DFT results

When an interstitial B atom in CMo2 (No. 60) (most favorable position, B surrounded by 6 Mo and 2 C atoms) is calculated with DFT (r2SCAN), the shortest B-Mo distance is 2.15 Å, the shortest B-C distance is 2.48 Å and the distance of B from the nearest ideal Mo site is 2.07 Å.